| formula | symmetry | functional | remark | result |
|---|---|---|---|---|
| GeHo₂MgO₆ | Pmc2₁ | DFT-HSE06 | 4f levels left out | theoretical minimum vertical gap between the valence and conduction bands 4.46 eV |
| ThPa2C2O3 | R3m | DFT-r2SCAN | - | theoretical minimum vertical gap between the valence and conduction bands 1.33 eV |
| BaGa₂Te₄ | I422 | DFT-HSE06 | - | theoretical minimum vertical gap between the valence and conduction bands 1.58 eV; ρ_calc 5.24 g cm⁻³; formation energy with respect to competing phases 9 meV atom⁻¹ |
| CaZnAsF | R-3m | DFT-r2SCAN | - | theoretical minimum vertical gap between the valence and conduction bands 1.52 eV; theoretical energy gap including spin-orbit interaction 1.43 eV |
| Al₆MgO₁₆Sc₄ | Cm | DFT-HSE06 | - | theoretical minimum vertical gap between the valence and conduction bands 6.16 eV |
| BGaO₅Zn₂ | Pbam | DFT-HSE06 | - | theoretical minimum vertical gap between the valence and conduction bands 4.52 eV |
| AgInS₂Se₂Sn | Imma | r2SCAN+rVV10 | - | theoretical minimum vertical gap between the valence and conduction bands 0.74 eV |
| C₇GeSi₆ | P6₃ | DFT-HSE06 | - | theoretical minimum vertical gap between the valence and conduction bands 3.67 eV; theoretical energy gap including spin-orbit interaction 3.20 eV |
| Ba₃O₉Tm₄ | R32 | DFT-HSE06 | 4f levels left out | theoretical minimum vertical gap between the valence and conduction bands 4.86 eV |
| Be₃EuO₄ | P6̄2c | DFT-HSE06 | - | theoretical minimum vertical gap between the valence and conduction bands 2.50 eV |
| ordered Ba₀.₅Ca₀.₅SiN₂ | P2₁/c | DFT-HSE06 | - | theoretical minimum vertical gap between the valence and conduction bands 4.53 eV |
| CsMoReO7 | Cc | r2SCAN+U+rVV10 | - | theoretical minimum vertical gap between the valence and conduction bands 3.09 eV |